First-principles data

Formula & System & Functional & Remark & ΔH_298 with respect to the isolated reactants [kJ/mol] \\
\hline
pre-reaction complex of the gas-phase ligand exchange Hf(C$_{2}$H$_{5}$)Cl$_{3}$ + Zn(C$_{2}$H$_{5}$)$_{2}$ → Hf(C$_{2}$H$_{5}$)$_{2}$Cl$_{2}$ + Zn(C$_{2}$H$_{5}$)Cl & singlet & ωB97M-V//ωB97X-D3(BJ) & not checked against measurements & -23.5 \\
the reactant complex of the gas-phase protolysis InFI2 + HI → InI3 + HF & singlet & PW6B95-D3(BJ)//ωB97X-D3(BJ) & not checked against measurements & -31.5 \\
reactant complex of the gas-phase oxidative addition Ru(cymene) + HBr → RuH(cymene)Br & triplet; cymene: p-cymene & PBE0-D3(BJ)//ωB97X-D3(BJ) (ωB97X-V for some structures) & not checked against measurements & -62.3 \\
the reactant complex of the gas-phase protolysis Al(C2H5)Cl2 + HCl → AlCl3 + C2H6 & singlet & r²SCAN-D4//ωB97X-D3(BJ) & not checked against measurements & -31.5 \\
product complex of the gas-phase protolysis Cu(iPr-amd) + CH3CH(CH3)OH → Cu(CH3CH(CH3)O) + HiPr-amd & singlet; HiPr-amd: N,N'-diisopropylacetamidine, iPr-amd: N,N'-diisopropylacetamidinate & r²SCAN-D4//ωB97X-D3(BJ) & not checked against measurements & -177.2 \\
product complex of the gas-phase protolysis Rh(hfac)(CO)2 + CH3CH(CH3)OH → Rh(CH3CH(CH3)O)(CO)2 + Hhfac & singlet; Hhfac: hexafluoroacetylacetone (enol), hfac: hexafluoroacetylacetonate & r²SCAN-D4//ωB97X-D3(BJ) & not checked against measurements & 94.9 \\
reactant complex of the gas-phase insertion Ru(CH3)Cp(CO)2 + SiCl2 → Ru(SiCl2CH3)Cp(CO)2 & singlet & PBE0-D3(BJ)//ωB97X-D3(BJ) & not checked against measurements & -35.0 \\
reactant complex of the gas-phase ligand exchange Ni(tmeda)Cl2 + SiH3N(CH3)2 → Ni(N(CH3)2)(tmeda)Cl + SiH3Cl & triplet; tmeda: tetramethylethylenediamine & r²SCAN-D4//ωB97X-D3(BJ) & not checked against measurements & -35.0 \\
the product complex of the gas-phase ligand exchange ReCl5 + SiH(CH3)3 → ReHCl4 + SiCl(CH3)3 & triplet & r²SCAN-D4//ωB97X-D3(BJ) (ωB97X-V for some structures) & not checked against measurements; strong spin-orbit coupling is left out & -76.0 \\
reactant complex of the gas-phase oxygen transfer Cu(acac) + N2O → CuO(acac) + N2 & singlet; acac: acetylacetonate & PW6B95-D3(BJ)//ωB97X-D3(BJ) & not checked against measurements & -61.9 \\
reactant complex of the gas-phase ligand exchange BCl3 + Si(CH3)3(N(CH3)2) → BCl2N(CH3)2 + SiCl(CH3)3 & singlet & PW6B95-D3(BJ)//ωB97X-D3(BJ) & not checked against measurements & -105.7 \\
reactant complex of the gas-phase abstraction Ir(acac)(CO)2 + O → Ir(CH3C(O)CHC(CH2)O)(CO)2 + OH & triplet; acac: acetylacetonate & PBE0-D3(BJ)//ωB97X-D3(BJ) & not checked against measurements & -95.9 \\